Calculated properties

1. bixbyite In2O3 [Ia-3], N on O's site next to Zn on In's site, charge +2, spin 1, on the In site with 6 O at a mean 2.19 Å, about C1 symmetry, nucleus: In with 5 O at 2.09 to 2.19 Å, 3.4 Å from the atom with the most spin: DFT-HSE06 quadrupole coupling eQVzz/h of ¹¹⁵In 304 MHz, field-gradient asymmetry η 0.09, net spin on the atom (in its Voronoi cell) 0.007 electrons, net p spin on the atom (in its PAW sphere) 0.003 electrons, net d spin on the atom (in its PAW sphere) 0.003 electrons